Task: estimate the PET-OMat-S (machine-learned potential) result for CuCo$_{5}$S$_{8}$ in F$\bar{4}$3m, no. 216 (+1% isotropic strain within the (111) plane).
Answer: atomic volume 15 Å^3/atom

Q: What does PET-OMAD-S (machine-learned potential) give for vacancy-ordered double perovskite K2TiCl6 in Fm-3m (-0.8% uniaxial strain along [110])?
A: The energy relative to the unstrained structure is 0.106 meV per atom and the uniaxial normal stress (compression negative) is -0.177 GPa.